Computed values

cristobalite-type BPO4 (I-4), at 12 GPa / PBEsol (remark: without LO-TO splitting) / maximum zone-center phonon frequency (no LO-TO splitting) 1081 1/cm
trigonal Al2NP (No. 156), (11-20) biaxial strain, ε = +0.8% / GAM (remark: without LO-TO splitting) / maximum zone-center phonon frequency (no LO-TO splitting) 615 1/cm